| crystal | system | theory | remark | lowest segregation energy relative to the same kind of site in bulk CoSi$_2$ (negative if bound) [eV] |
|---|---|---|---|---|
| Ti substituting for Co at the Σ9 (221)[1-10] symmetric tilt grain boundary of fluorite CoSi$_2$ | solute coverage 0.79 atoms/nm² | GGA-PBEsol | not checked against measurements | -2.19 |